Calculated properties

PbSnIn2 (I-4m2), uniaxial strain ∥ [010]: +2% | PET-OMAD-S (machine-learned potential) (remark: doubtful: it relaxed to a cell whose proportions differ from the given one's by over 8%; without LO-TO splitting) | highest zone-center phonon frequency: 95 cm⁻¹
Rb2CsBr3 (P-3m1) | r2SCAN (remark: without LO-TO splitting) | highest zone-center phonon frequency: 107 cm⁻¹